DFT results

We ran DFT-r2SCAN on Zr2SbO2 [I4/mmm] and found that its volume is 15.8 Å³ per atom.